Calculated properties

La-Ti-Pt-Al compound LaTiPt2Al (I-4m2)
functional: r2SCAN
heat of formation: -1.10 eV per atom

Ta2CSn (R-3m)
functional: r2SCAN+SOC
mean atomic volume: 15.8 Å3/atom

zirconium titanium bismuth antimonide (Zr3TiBi2Sb2) (P3m1)
functional: PET-OMat-S (machine-learned potential)
compression modulus: 81 GPa

BaPdAs (P-6m2)
functional: PET-OMat-S (machine-learned potential)
heat of formation: -0.92 eV per atom